Formula & Space group & lab value & Theory & Computed band gap [eV] \\
\hline
Ba₂LaBiO₆ & R-3, No. 148 & Ba2LaBiO6 (phase not stated): optical gap 1.77 eV (powder, square-root (indirect-type) extrapolation, diffuse reflectance) & hybrid DFT (HSE06) & 3.8 \\
PbHfO4 & I41/a & - & an optimally tuned hybrid with spin-orbit coupling & 3.5 \\
Rb₅Au₃O₂ & Pbam, No. 55 & - & DFT-PBE & 0.7 \\
PaAl₃ & R-3m, No. 166 & - & DFT (r2SCAN) & 0.0 \\